crystal & space group & theory & computed VBM–CBM gap [eV] \\
\hline
NiPS & #31 & r2SCAN meta-GGA & 0.00 \\
MgCa$_2$N$_2$ & #36 & GW (G0W0 from r2SCAN) & 2.86 \\